At the DFT-r2SCAN level, the Ni impurity in the coherent twin boundary (Σ3 [1$\bar{1}$0](111) symmetric tilt) of FCC Cu (solute coverage of 1.51 nm⁻²) (remark: this method missed its lab check; the solute's site lies off the boundary plane) shows a solute segregation energy from its most stable site in bulk Cu to the most favourable segregation site (negative for exothermic segregation) of 0.01 eV.